DFT results

Crystal; Symmetry; System; Theory; Remark; Result
ST12 germanium; -; +1% biaxial strain in the (001) plane; DFT (PBEsol); -; "energy relative to the unstrained cell 1.904 meV/atom; mean in-plane stress, positive in tension 1.485 GPa"
Fr2TeCl6; Fm-3m; +2.4% biaxial strain in the (110) plane, other dimensions held; DFT (PBEsol); doubtful; hole mass (harmonic mean over directions) 2.436 m_e